Crystal & System & Theory & Remark & Result \\
\hline
an adlayer of CHC on Mo(111) & 1.2 nm² cell & RPBE//rev-vdW-DF2 & - & mean formation energy per adsorbate (0.8 per nm², against CH4(g) and H2(g)) 2.07 eV; mean formation energy per adsorbate (2.5 per nm², against CH4(g) and H2(g)) 1.91 eV; mean formation energy per adsorbate (5.0 per nm², against CH4(g) and H2(g)) 2.02 eV; mean formation energy per adsorbate (5.8 per nm², against CH4(g) and H2(g)) 2.03 eV; mean formation energy per adsorbate (6.7 per nm², against CH4(g) and H2(g)) 2.31 eV; mean formation energy per adsorbate (7.5 per nm², against CH4(g) and H2(g)) 2.55 eV \\
an adlayer of atomic O on Si-terminated C54-TiSi2(111) & 1.36 nm² cell & r²SCAN+rVV10//rev-vdW-DF2 & not checked against measurements; the surface itself rearranges; lies above a mixture of thinner and denser layers in rev-vdW-DF2 & mean formation energy per adsorbate (2.2 per nm², against O2(g)) -3.66 eV; mean formation energy per adsorbate (4.4 per nm², against O2(g)) -3.74 eV; mean formation energy per adsorbate (6.6 per nm², against O2(g)) -3.87 eV; mean formation energy per adsorbate (8.8 per nm², against O2(g)) -3.81 eV; mean formation energy per adsorbate (11.0 per nm², against O2(g)) -3.79 eV; mean formation energy per adsorbate (13.2 per nm², against O2(g)) -3.92 eV \\
Si adatom overlayer on Ru(10-11) & lateral cell area: 0.93 nm² & optB88-vdW//rev-vdW-DF2 & - & mean formation energy per adsorbate (17.3 per nm², against SiH4(g) and H2(g)) -0.92 eV; mean formation energy per adsorbate (19.4 per nm², against SiH4(g) and H2(g)) -0.79 eV \\